First-principles data

Compound & Space group & Method & E$_{form}$ [eV per atom] \\
\hline
K$_{2}$PtRh$_{2}$Se$_{6}$ & C2/m, #12 & r2SCAN+rVV10 & -0.77 \\
MnCrSnCl$_{6}$ & Cc, #9 & r2SCAN+U+rVV10 & -1.35 \\
ScCoNiGa & F-43m, #216 & r²SCAN & -0.49 \\
Ti3AgN & Pm-3m & r²SCAN & -0.87 \\
Ca6Ge2NS & P21/c & r2SCAN+rVV10 & -1.11 \\
RbBiTi$_{2}$O$_{6}$ & C2/c, #15 & r²SCAN & -2.58 \\
TlNp(SO$_{4}$)$_{2}$ & C2/m, #12 & r²SCAN & -1.94 \\
KCuTiTeSeS & P2$_{1}$/m, #11 & r²SCAN & -1.09 \\